Q: What does r2SCAN+U give for Bi2FeAlO6 in R3?
A: The volume is 11.9 Å3/atom.

Task: estimate the DFT (r2SCAN) result for N2 Ta1 Zr3 in #63.
Answer: heat of formation -1.26 eV/atom

Task: estimate the DFT (r2SCAN) result for Cu11 Mg4 O15 in #6.
Answer: heat of formation -1.31 eV/atom

Q: What does r2SCAN+rVV10 give for As2 Au3 Cs3 in #166?
A: The shortest Au–As bond length is 2.49 angstrom, the shortest Cs–As bond length is 3.56 angstrom and the shortest Cs–Au bond length is 3.74 angstrom.